DFT results

Crystal & Symmetry & Theory & Mean atoms-in-molecules (AIM) basin volume for Y [Å^3] & Mean atoms-in-molecules (AIM) basin volume for Rh [Å^3] & Mean atoms-in-molecules (AIM) basin volume for Al [Å^3] \\
\hline
Al$_{3}$RhY & Pnma & r²SCAN & 17.1 & 35.2 & 13.6 \\